Computed values

r2SCAN meta-GGA run on tetragonal Ni2CuZn (P4/mmm) finished: imaginary dielectric function ε2 (interband only) at 0.5 eV = 48, imaginary dielectric function ε2 (interband only) at 0.75 eV = 55, imaginary dielectric function ε2 (interband only) at 1 eV = 46, imaginary dielectric function ε2 (interband only) at 1.25 eV = 35, imaginary dielectric function ε2 (interband only) at 1.5 eV = 26, imaginary dielectric function ε2 (interband only) at 2 eV = 18
r2SCAN meta-GGA run on orthorhombic Y6PtCu5 (Cmmm) finished: imaginary dielectric function ε2 (interband only) at 0.5 eV = 67, imaginary dielectric function ε2 (interband only) at 0.75 eV = 44, imaginary dielectric function ε2 (interband only) at 1 eV = 27, imaginary dielectric function ε2 (interband only) at 1.25 eV = 15, imaginary dielectric function ε2 (interband only) at 1.5 eV = 8.6, imaginary dielectric function ε2 (interband only) at 2 eV = 5.8